HSE06 gives a (110) slab of cubic MgTiZn2 [Fm-3m] (4.5 Å thick film) a work function of 3.79 eV.
r2SCAN+rVV10 gives a (11-20) slab of trigonal Sn3Ge4C [P3m1] (6.1 Å thick film) a work function of 4.42 eV.